Simulation summary

DD-r2SCAN predicts that Co on Hf's site in monoclinic HfO2 (space group P21/c) (net spin 3 μB at charge +2 and 2 μB at charge +1, in a metastable form at charge +2) (remark: the same atoms are lower as another defect; the spin is unsure; such values missed their lab check) has a vertical emission energy for radiative capture of an electron by the defect in charge state +2 of 4.60 eV. HSE06 predicts that W_Si in 4H-SiC (space group P63mc, No. 186) (quasi-cubic Si site, spin moment 0 μB in charge state +2 and 1 μB in charge state +1) (remark: such energies were too low in their lab check) has a vertical emission energy for radiative capture of an electron by the defect in charge state +2 of 1.78 eV, a vertical photoionization energy for electron emission from charge state +1 of 2.44 eV, a vertical emission energy for radiative capture of a hole by the defect in charge state +1 of 0.70 eV and a vertical optical ionization energy, hole to the valence band, initial charge state +2 of 1.36 eV.